W<sub>2</sub>IrRu (Cmmm) by PBEsol+DMFT => largest long-lived d-shell local moment in the paramagnetic state 0.103 Bohr magnetons, max. d-shell μ<sub>inst</sub> 1.526 Bohr magnetons, quasi-particle mass in units of the bare band mass 1.060
ordered Nb<sub>0.5</sub>Ta<sub>0.5</sub>C (R-3m) by PBEsol+DMFT => largest long-lived d-shell local moment in the paramagnetic state 0.024 Bohr magnetons, max. d-shell μ<sub>inst</sub> 1.656 Bohr magnetons, quasi-particle mass in units of the bare band mass 1.036
Nb<sub>2</sub>CSb (P6<sub>3</sub>/mmc), lattice parameters set to Hf<sub>2</sub>CSb values by PBEsol+DMFT => largest long-lived d-shell local moment in the paramagnetic state 0.109 Bohr magnetons, max. d-shell μ<sub>inst</sub> 1.709 Bohr magnetons, quasi-particle mass in units of the bare band mass 1.092
B11 TiCu, (110) in-plane biaxial strain of -1.5% by PBEsol+DMFT => largest long-lived d-shell local moment in the paramagnetic state 0.108 Bohr magnetons, max. d-shell μ<sub>inst</sub> 1.665 Bohr magnetons, quasi-particle mass in units of the bare band mass 1.134